Relaxed structures from a DFT study of Cl on S's site at the Zn core of the 30° Shockley partial in ZnS (F-43m)

They can include metastable forms and reference structures, such as a clean host or a free molecule. Learned potentials proposed many of the starting structures, and made any amorphous part.

The defect in the dipole's cell (ClS287Zn288, charge -1), relaxed in r2SCAN:
576
Lattice="20.4859 -18.6917 0.9476 19.2474 18.6917 -1.1336 0 0 15.2456" pbc="T T T"
Zn 12.667 9.679 -0.46
Zn 25.902 9.762 -0.522
S 12.691 12.035 -0.454
S 25.897 12.073 -0.482
S 21.554 5.832 -0.372
Zn 17.109 6.578 -0.368
Zn 23.739 6.627 -0.427
S 17.101 8.921 -0.397
S 23.714 8.952 -0.441
Zn 19.302 9.707 -0.393
S 19.316 12.044 -0.368
Zn 14.907 12.797 -0.38
Zn 21.52 12.842 -0.397
Zn 21.622 3.5 -0.29
S 21.554 15.174 -0.329
Zn 17.179 15.933 -0.29
Zn 19.606 0.386 -0.107
Zn 12.993 0.329 -0.028
Zn 17.558 -2.725 0.084
Zn 24.191 -2.726 0.1
S 15.388 -3.516 0.165
S 28.747 -3.457 0.196
Zn 28.736 -5.819 0.298
S 13.264 -6.653 0.361
Zn 11.036 -2.731 0.391
Zn 8.855 -5.839 0.56
S 8.841 -3.542 0.644
S 35.445 -3.547 0.642
Zn 30.976 -2.729 0.553
Zn 4.519 -2.707 0.75
S 31.076 -0.392 0.822
S 37.777 -0.413 0.772
Zn 35.602 0.361 0.812
S 4.586 -0.374 0.856
Zn 2.427 0.41 0.924
Zn 9.14 0.308 0.967
S 35.747 2.705 0.99
Zn 31.319 3.612 1.002
Zn 4.838 3.519 1.099
S 9.327 2.676 1.221
S 31.451 5.886 1.21
S 29.215 2.847 1.312
Zn 7.125 6.597 1.252
S 11.561 5.762 1.411
Zn 27.021 6.68 1.359
S 27.01 8.99 1.372
Zn 24.813 12.868 1.435
Zn 11.575 3.375 1.46
S 18.242 5.822 1.543
S 24.855 5.844 1.47
Zn 13.766 6.544 1.49
Zn 20.436 6.604 1.533
S 13.777 8.903 1.452
S 20.414 8.938 1.51
Zn 15.983 9.682 1.505
Zn 22.61 9.733 1.47
S 16.008 12.029 1.525
S 22.612 12.06 1.5
Zn 18.217 12.815 1.541
S 27.146 -0.439 1.627
S 16.119 2.708 1.599
S 22.743 2.717 1.619
Zn 18.306 3.484 1.623
Zn 24.917 3.513 1.554
S 18.263 15.156 1.61
Zn 20.476 15.959 1.586
S 20.724 -0.397 1.811
Zn 16.313 0.374 1.81
Zn 22.901 0.387 1.788
S 14.166 -0.411 1.882
S 23.086 -15.944 2.036
S 18.684 -3.505 1.998
S 25.33 -3.513 2.019
Zn 20.869 -2.725 1.973
Zn 27.532 -2.707 2.037
Zn 18.718 -15.174 2.067
S 18.763 -12.843 2.137
S 25.377 -12.827 2.119
Zn 20.975 -12.052 2.106
S 20.985 -9.719 2.121
Zn 23.193 -8.945 2.124
S 16.555 -6.616 2.149
S 23.177 -6.609 2.083
Zn 18.744 -5.829 2.087
Zn 25.384 -5.845 2.119
Zn 14.26 -2.727 2.067
Zn 29.194 0.587 2.06
Zn 14.403 -12.037 2.208
S 27.624 -9.735 2.188
Zn 16.584 -8.933 2.169
S 29.849 -6.607 2.224
S 14.391 -9.732 2.257
Zn 29.838 -8.972 2.279
Zn 12.158 -5.868 2.274
S 12.125 -3.582 2.26
Zn 9.965 -8.935 2.403
S 9.954 -6.633 2.449
Zn 32.07 -5.873 2.393
S 32.113 -3.516 2.464
S 5.581 -3.507 2.642
Zn 34.353 -2.775 2.552
Zn 7.796 -2.694 2.57
S 34.494 -0.408 2.714
Zn 38.883 0.39 2.686
S 1.32 -0.392 2.821
S 7.836 -0.388 2.752
Zn 32.24 0.024 2.767
Zn 5.708 0.408 2.766
Zn 34.843 3.58 2.91
S 5.932 2.748 3.005
Cl 32.473 2.742 3.044
Zn 8.204 3.439 3.112
Zn 30.316 6.675 3.117
S 8.221 5.809 3.165
S 10.455 8.919 3.249
Zn 28.184 3.613 3.273
S 28.132 5.925 3.255
Zn 10.447 6.549 3.299
Zn 12.667 9.677 3.349
Zn 25.903 9.762 3.288
S 25.897 12.073 3.329
S 12.764 2.669 3.407
S 26.043 2.715 3.439
S 14.91 5.803 3.406
S 21.556 5.832 3.439
Zn 17.109 6.579 3.441
Zn 23.743 6.626 3.378
S 17.1 8.922 3.413
S 23.715 8.952 3.369
Zn 19.302 9.708 3.417
S 12.692 12.032 3.354
S 19.315 12.045 3.441
Zn 14.905 12.8 3.431
Zn 21.52 12.842 3.413
S 19.443 2.718 3.539
Zn 14.954 3.453 3.483
Zn 21.625 3.5 3.515
S 21.554 15.174 3.481
Zn 17.177 15.935 3.524
Zn 26.226 0.361 3.622
S 10.932 -0.54 3.698
S 17.443 -0.397 3.73
S 24.021 -0.393 3.705
Zn 19.609 0.388 3.704
Zn 12.992 0.33 3.783
Zn 22 -15.165 3.944
S 22.002 -3.499 3.89
Zn 17.561 -2.723 3.896
Zn 24.199 -2.72 3.904
S 19.779 -15.963 3.972
S 22.064 -12.828 4.009
Zn 24.285 -12.051 4.024
Zn 17.693 -12.039 4.05
S 24.306 -9.707 4.033
Zn 19.887 -8.935 4.028
S 19.863 -6.607 3.995
S 26.53 -6.59 4.035
Zn 22.062 -5.83 3.983
S 15.391 -3.514 3.977
S 28.755 -3.419 3.996
S 15.475 -12.829 4.12
S 17.685 -9.72 4.072
Zn 26.525 -8.943 4.085
Zn 15.441 -5.829 4.057
Zn 28.737 -5.786 4.104
Zn 13.285 -8.953 4.173
S 13.266 -6.651 4.173
Zn 11.035 -2.73 4.202
S 11.081 -9.712 4.294
Zn 8.855 -5.837 4.372
Zn 31.002 -2.769 4.399
Zn 29.292 0.582 4.382
S 8.84 -3.541 4.455
S 35.443 -3.543 4.457
Zn 4.518 -2.708 4.56
S 37.778 -0.411 4.583
Zn 35.599 0.36 4.648
S 4.585 -0.374 4.666
Zn 2.426 0.411 4.734
S 31.355 -0.469 4.817
Zn 9.139 0.308 4.777
S 35.736 2.704 4.82
Zn 4.837 3.519 4.91
S 9.326 2.676 5.032
S 31.456 5.931 5.013
Zn 7.125 6.597 5.063
S 29.238 2.835 5.194
Zn 31.319 3.678 5.186
S 11.561 5.762 5.222
Zn 27.022 6.683 5.169
S 27.011 8.992 5.185
Zn 24.812 12.868 5.245
Zn 11.574 3.375 5.271
Zn 24.921 3.514 5.32
S 24.856 5.845 5.279
Zn 13.766 6.544 5.3
Zn 20.435 6.605 5.34
S 13.776 8.902 5.263
S 20.413 8.939 5.32
Zn 15.982 9.681 5.315
Zn 22.61 9.733 5.279
S 16.008 12.028 5.335
S 22.611 12.061 5.31
S 16.119 2.709 5.409
S 22.746 2.722 5.426
Zn 18.305 3.486 5.43
S 18.242 5.824 5.353
Zn 18.216 12.815 5.351
S 18.264 15.156 5.421
Zn 20.477 15.959 5.397
S 20.729 -0.394 5.623
S 27.401 -0.342 5.579
Zn 16.312 0.376 5.619
Zn 22.902 0.392 5.584
S 14.166 -0.41 5.692
S 23.085 -15.943 5.845
S 18.688 -3.501 5.81
S 25.366 -3.478 5.825
Zn 20.874 -2.722 5.783
Zn 27.566 -2.652 5.847
Zn 18.712 -15.175 5.889
S 18.764 -12.843 5.949
S 25.376 -12.827 5.93
Zn 20.976 -12.048 5.918
S 20.991 -9.714 5.933
Zn 23.2 -8.933 5.934
S 23.191 -6.594 5.894
Zn 18.748 -5.825 5.898
Zn 25.399 -5.819 5.925
Zn 14.261 -2.726 5.878
S 27.622 -9.735 6
Zn 16.59 -8.927 5.985
S 16.559 -6.611 5.961
S 29.847 -6.609 6.029
Zn 14.421 -12.028 6.056
S 14.397 -9.724 6.07
Zn 29.836 -8.973 6.087
Zn 12.158 -5.867 6.085
S 12.126 -3.581 6.071
Zn 9.965 -8.933 6.213
Zn 32.076 -5.905 6.214
S 9.955 -6.631 6.26
S 32.13 -3.561 6.299
Zn 34.351 -2.779 6.377
Zn 7.795 -2.694 6.381
S 5.58 -3.506 6.452
Zn 38.884 0.388 6.5
S 1.323 -0.392 6.632
S 7.835 -0.387 6.562
S 34.566 -0.436 6.578
Zn 5.707 0.408 6.576
Zn 32.422 0.393 6.662
S 5.931 2.748 6.815
Zn 34.711 3.537 6.75
S 32.523 2.725 6.87
Zn 8.203 3.439 6.923
Zn 30.33 6.692 6.945
S 8.221 5.809 6.976
Zn 28.127 3.626 7.059
S 28.136 5.93 7.071
Zn 10.447 6.547 7.11
S 10.454 8.918 7.059
Zn 25.902 9.764 7.1
S 25.896 12.075 7.14
S 12.763 2.669 7.218
S 14.909 5.803 7.217
S 21.554 5.836 7.248
Zn 23.74 6.628 7.183
S 17.1 8.922 7.223
S 23.714 8.953 7.179
Zn 12.669 9.667 7.166
Zn 19.301 9.708 7.226
S 12.698 12.019 7.177
Zn 14.91 12.79 7.246
Zn 21.52 12.843 7.223
S 19.441 2.72 7.348
S 26.007 2.746 7.258
Zn 14.952 3.454 7.293
Zn 21.621 3.505 7.317
Zn 17.108 6.579 7.251
S 19.315 12.045 7.252
S 21.554 15.174 7.292
Zn 17.184 15.93 7.34
Zn 26.182 0.418 7.387
S 10.93 -0.54 7.508
S 17.442 -0.396 7.539
S 24.026 -0.391 7.509
Zn 19.608 0.39 7.51
Zn 12.989 0.33 7.593
S 22.012 -3.493 7.701
Zn 17.561 -2.721 7.707
Zn 24.211 -2.722 7.705
S 19.782 -15.964 7.784
Zn 22.001 -15.165 7.755
S 22.065 -12.826 7.82
Zn 24.285 -12.049 7.835
S 24.306 -9.705 7.844
Zn 19.89 -8.932 7.84
S 19.868 -6.603 7.806
S 26.529 -6.586 7.845
Zn 22.067 -5.827 7.792
S 15.391 -3.513 7.788
S 28.754 -3.433 7.81
S 15.492 -12.84 7.94
Zn 17.695 -12.043 7.866
S 17.69 -9.72 7.884
Zn 26.524 -8.942 7.895
Zn 15.442 -5.827 7.869
Zn 28.741 -5.806 7.914
Zn 13.287 -8.949 7.987
S 13.267 -6.648 7.984
Zn 11.034 -2.73 8.013
S 11.08 -9.7 8.109
Zn 8.855 -5.837 8.183
Zn 30.988 -2.782 8.179
S 35.452 -3.556 8.276
S 8.839 -3.541 8.266
Zn 4.518 -2.707 8.371
S 37.809 -0.419 8.413
S 4.586 -0.373 8.477
S 31.207 -0.414 8.509
Zn 2.427 0.411 8.546
Zn 35.648 0.378 8.484
Zn 9.138 0.308 8.588
S 35.766 2.713 8.637
Zn 4.838 3.52 8.72
S 9.326 2.676 8.843
Zn 31.465 3.59 8.784
S 31.447 5.892 8.822
Zn 29.251 0.621 8.873
Zn 7.125 6.599 8.874
S 29.257 2.868 8.97
S 11.561 5.761 9.033
Zn 27.018 6.688 8.982
S 27.009 8.994 8.998
Zn 11.574 3.374 9.082
Zn 24.889 3.536 9.145
S 24.849 5.859 9.093
Zn 13.767 6.54 9.114
Zn 20.432 6.607 9.15
S 13.779 8.897 9.079
S 20.412 8.94 9.131
Zn 15.985 9.677 9.129
Zn 22.608 9.735 9.088
S 22.611 12.062 9.121
Zn 24.812 12.87 9.056
S 16.115 2.709 9.219
S 22.73 2.724 9.237
Zn 18.3 3.487 9.239
S 18.239 5.824 9.163
S 16.012 12.023 9.151
Zn 18.22 12.811 9.165
S 18.269 15.151 9.238
Zn 20.481 15.957 9.21
S 20.726 -0.394 9.428
S 27.316 -0.385 9.377
Zn 16.307 0.376 9.427
Zn 22.896 0.398 9.39
S 14.162 -0.41 9.502
S 18.689 -3.502 9.62
S 25.36 -3.48 9.641
Zn 20.874 -2.723 9.592
S 23.086 -15.943 9.656
Zn 18.721 -15.17 9.704
S 25.377 -12.826 9.741
Zn 20.981 -12.046 9.731
S 20.993 -9.712 9.745
Zn 23.2 -8.934 9.747
S 23.19 -6.594 9.706
Zn 18.748 -5.827 9.709
Zn 25.398 -5.828 9.739
Zn 14.259 -2.727 9.689
Zn 27.574 -2.735 9.678
S 18.773 -12.839 9.763
S 27.624 -9.732 9.81
Zn 16.587 -8.933 9.795
S 16.559 -6.615 9.771
S 29.85 -6.608 9.842
Zn 14.405 -12.039 9.855
S 14.394 -9.731 9.882
Zn 29.839 -8.975 9.898
Zn 12.157 -5.867 9.898
S 12.124 -3.581 9.883
Zn 9.965 -8.931 10.03
Zn 32.075 -5.887 10.019
S 9.953 -6.63 10.074
S 32.117 -3.529 10.093
Zn 34.352 -2.777 10.179
Zn 7.796 -2.693 10.193
S 5.581 -3.505 10.263
Zn 38.901 0.391 10.323
S 1.335 -0.394 10.45
S 7.836 -0.387 10.374
S 34.493 -0.427 10.356
Zn 5.708 0.408 10.388
Zn 32.347 0.41 10.427
Zn 34.699 3.52 10.547
S 5.932 2.748 10.627
S 32.493 2.728 10.665
Zn 8.204 3.439 10.734
Zn 30.342 6.668 10.747
S 8.221 5.809 10.787
Zn 28.119 3.622 10.884
S 28.138 5.918 10.874
Zn 10.448 6.547 10.921
S 10.455 8.917 10.87
Zn 25.899 9.768 10.911
S 12.763 2.669 11.03
S 14.91 5.801 11.031
Zn 23.73 6.637 10.998
S 17.102 8.919 11.038
S 23.711 8.96 10.99
Zn 12.668 9.675 10.975
Zn 19.303 9.705 11.041
S 12.693 12.031 10.982
S 25.895 12.078 10.952
Zn 21.521 12.841 11.036
S 25.999 2.748 11.061
Zn 14.954 3.452 11.107
Zn 21.606 3.509 11.131
S 21.548 5.838 11.059
Zn 17.11 6.577 11.066
S 19.318 12.042 11.067
Zn 14.909 12.794 11.055
S 21.557 15.172 11.106
Zn 17.18 15.932 11.147
Zn 26.149 0.436 11.245
S 19.431 2.719 11.157
S 10.931 -0.54 11.322
S 17.431 -0.4 11.346
S 24.009 -0.396 11.313
Zn 19.593 0.389 11.312
Zn 12.991 0.33 11.406
S 22.006 -3.496 11.512
Zn 17.557 -2.725 11.517
Zn 24.203 -2.729 11.527
S 19.792 -15.963 11.601
Zn 22.008 -15.164 11.569
S 22.069 -12.826 11.632
Zn 24.287 -12.05 11.647
S 19.864 -6.607 11.617
Zn 22.063 -5.831 11.605
S 15.388 -3.517 11.598
S 28.75 -3.444 11.635
S 15.482 -12.85 11.746
Zn 17.684 -12.05 11.674
S 17.686 -9.725 11.695
S 24.306 -9.706 11.656
Zn 19.886 -8.936 11.651
Zn 26.524 -8.945 11.708
S 26.526 -6.589 11.659
Zn 15.439 -5.831 11.679
Zn 28.74 -5.82 11.731
Zn 13.283 -8.955 11.796
S 13.264 -6.653 11.795
Zn 11.035 -2.73 11.826
S 11.079 -9.718 11.918
Zn 8.855 -5.836 11.996
Zn 30.985 -2.776 11.994
S 35.446 -3.55 12.081
S 8.84 -3.54 12.078
Zn 4.52 -2.708 12.184
S 37.779 -0.415 12.21
S 4.591 -0.374 12.291
S 31.176 -0.408 12.301
Zn 35.607 0.375 12.266
Zn 9.139 0.309 12.4
Zn 2.433 0.41 12.362
S 35.754 2.709 12.442
Zn 4.841 3.519 12.533
Zn 31.458 3.58 12.581
S 31.445 5.884 12.64
S 9.326 2.677 12.655
Zn 7.126 6.596 12.685
Zn 29.236 0.621 12.792
S 29.248 2.868 12.781
S 11.561 5.762 12.845
Zn 27.016 6.688 12.787
S 27.009 8.995 12.803
Zn 11.575 3.375 12.894
S 24.846 5.861 12.899
Zn 13.766 6.544 12.925
S 13.777 8.903 12.888
S 20.413 8.938 12.946
Zn 15.984 9.68 12.94
Zn 22.608 9.734 12.906
S 22.612 12.061 12.935
Zn 24.812 12.869 12.87
S 16.118 2.707 13.034
S 22.72 2.724 13.04
Zn 24.878 3.542 12.964
S 18.241 5.822 12.978
Zn 20.434 6.604 12.968
S 16.009 12.027 12.961
Zn 18.218 12.813 12.975
S 18.266 15.153 13.045
Zn 20.479 15.958 13.02
Zn 18.304 3.484 13.057
S 20.697 -0.401 13.23
S 27.287 -0.395 13.167
Zn 16.311 0.374 13.243
Zn 22.857 0.397 13.19
S 14.165 -0.412 13.316
S 18.681 -3.507 13.43
Zn 20.866 -2.728 13.405
S 23.09 -15.944 13.47
Zn 18.712 -15.173 13.508
Zn 20.977 -12.049 13.54
S 23.186 -6.599 13.518
Zn 18.743 -5.831 13.52
S 25.35 -3.486 13.456
Zn 14.259 -2.728 13.501
Zn 27.563 -2.743 13.508
S 18.768 -12.842 13.572
S 25.378 -12.827 13.553
S 20.989 -9.715 13.556
S 27.624 -9.736 13.621
Zn 16.583 -8.936 13.604
Zn 23.197 -8.938 13.558
S 16.554 -6.618 13.582
Zn 25.393 -5.833 13.556
Zn 14.4 -12.043 13.656
S 14.391 -9.735 13.692
Zn 29.839 -8.98 13.711
S 29.849 -6.615 13.656
Zn 12.157 -5.868 13.708
S 12.124 -3.583 13.694
Zn 9.967 -8.938 13.837
Zn 32.071 -5.882 13.829
S 9.954 -6.635 13.884
S 32.109 -3.528 13.902
Zn 34.342 -2.779 13.986
Zn 7.796 -2.693 14.005
S 5.582 -3.506 14.077
Zn 38.885 0.388 14.121
S 7.838 -0.387 14.187
S 34.484 -0.428 14.152
Zn 5.71 0.408 14.202
S 1.323 -0.393 14.257
Zn 32.324 0.372 14.265
Zn 34.686 3.528 14.342
S 5.933 2.748 14.44
S 32.493 2.712 14.473
Zn 8.205 3.439 14.547
S 8.222 5.81 14.6
Zn 30.333 6.671 14.558
Zn 28.108 3.628 14.712
S 28.13 5.931 14.678
Zn 10.448 6.549 14.734
S 10.455 8.919 14.685
S 12.764 2.669 14.842
S 14.91 5.802 14.842
S 25.984 2.746 14.856
Zn 14.954 3.453 14.919
Zn 26.091 0.426 15.023
S 19.441 2.716 14.974
S 10.933 -0.541 15.134
S 23.946 -0.403 15.099
S 17.44 -0.399 15.163
S 21.994 -3.504 15.322
S 19.787 -15.966 15.406
Zn 22.005 -15.166 15.379
S 22.065 -12.829 15.443
S 19.859 -6.611 15.428
Zn 22.057 -5.835 15.417
Zn 24.284 -12.054 15.458
Zn 17.685 -12.049 15.481
S 17.683 -9.726 15.505
S 24.304 -9.711 15.467
Zn 26.522 -8.95 15.518
Zn 19.883 -8.939 15.462
S 26.524 -6.598 15.47
Zn 15.439 -5.831 15.49
S 15.482 -12.848 15.551
Zn 13.283 -8.954 15.605
S 11.08 -9.717 15.73
